Computed values

| Compound | Symmetry | Theory | Mean atomic volume [A^3/atom] |
|---|---|---|---|
| Pb4MgSeS4 | I4/m | r²SCAN | 26 |
| In3Ir5S12 | Cc, #9 | r2SCAN+rVV10 | 20 |
| CuIn | P63/mmc, #194 | r2SCAN+rVV10 | 18 |
| MgRh3Al2 | P4/mmm, #123 | r²SCAN | 14 |